First-principles data

With PBE0-D3(BJ)//ωB97X-D3(BJ), we obtain for the gas-phase ion-pair formation e⁻ + RuH2(CO)3 → RuH(CO)3⁺ + H⁻ + e⁻ (remark: not checked against measurements) a thermochemical onset at 0 K of 9.56 eV.
With dielectric-dependent range-separated hybrid r²SCAN, we obtain for Sn-site Al in free-standing 1T-SnS2 single layer (remark: the defect holds the carrier little better than the perfect sheet does; such values missed their lab check) a transition level ε(+/2+) measured from the VBM of 0.55 eV, a transition level ε(+/2+) measured down from the CBM of 3.03 eV and a defect level ε(+2/+1) with respect to the vacuum level of -7.47 eV.
Calculations on gaseous IrCp(PH3) (name: (cyclopentadienyl)(phosphine)iridium) with ωB97M-V without VV10//ωB97X-D3(BJ) yield a dipole moment of 1.40 D.
Calculations on anatase TiO2 with 1 Sc for Ti and 1 interstitial H in 16 formula units (lowest arrangement found, stress-free, space group Pm) with r²SCAN+rVV10 (remark: not checked against measurements) yield an effective coordination number (ECN) of scandium of 5.9, a maximum displacement d_max of Sc from its ideal site of 0.03 angstrom, a maximum displacement d_max of O from its ideal site of 0.45 angstrom, an average bond length at the H sites of 0.975 angstrom, a shortest H–X bond (X = any bonded atom) of 0.975 angstrom and an effective coordination number (ECN) of hydrogen of 1.